Calculated properties

PBE+D3(BJ) gives tetragonal cadmium zinc telluride CdZnTe₂ (P4̄m2) a hole mass (harmonic mean over directions) of 0.167 m_e.
PBE gives Cs2ZrBrI5 (I4mm) (remark: doubtful) a hole mass (harmonic mean over directions) of 1.011 m_e.
r2SCAN predicts that Ta2O5 (Pbam) has a hole mass (harmonic mean over directions) of 4.913 m_e.
PBEsol gives SiO2 (P6222) (remark: doubtful) a hole mass (harmonic mean over directions) of 2.683 m_e.
PBE predicts that orthorhombic potassium gold arsenide K₂AuAs (Cmcm) (biaxial ε∥ = -2%, (001) plane) (remark: doubtful) has a hole mass (harmonic mean over directions) of 1.274 m_e.
LDA gives monoclinic Ga₃P₂As (Cc) (biaxial ε∥ = -3%, (001) plane) a hole mass (harmonic mean over directions) of 0.175 m_e.
LDA predicts that SiCN2H5BrCl2 (Pmm2) (at 1 GPa) has a hole mass (harmonic mean over directions) of 0.186 m_e.
PBEsol gives trigonal gallium aluminum nitride GaAl₂N₃ (P3m1) ((101̄0) plane strained biaxially by +1.5%, remaining dimensions unchanged) (remark: doubtful) a hole mass (harmonic mean over directions) of 0.545 m_e.
PBEsol predicts that Cd3Mg4O7 (Imm2) (-0.5% uniaxial strain along [010]) has a hole mass (harmonic mean over directions) of 1.435 m_e, an energy relative to the unstrained cell of 0.111 meV/atom and a uniaxial stress, positive in tension of -0.463 GPa.
PBE gives monoclinic gallium aluminum arsenide Ga₂AlAs₃ (Cm) ([100] axis strained by -1.5%, remaining dimensions unchanged) a hole mass (harmonic mean over directions) of 0.102 m_e, an energy relative to the unstrained cell of 2.171 meV/atom and a uniaxial stress, positive in tension of -1.920 GPa.
RPBE predicts that lonsdaleite (C) (P63/mmc) (+1.6% biaxial strain in the (0001) plane, other dimensions held) has a hole mass (harmonic mean over directions) of 0.455 m_e, an energy relative to the unstrained cell of 10.97 meV/atom and a mean in-plane stress, positive in tension of 18.42 GPa. When unstrained C (diamond, Fd-3m) is measured, the hole mass is 0.75 m_e (Hall effective mass).
r2SCAN gives orthorhombic strontium hafnium titanium oxide Sr₂HfTiO₆ (Pmm2) (biaxial ε∥ = -1.5%, (010) plane) (remark: doubtful) a hole mass (harmonic mean over directions) of 1.361 m_e.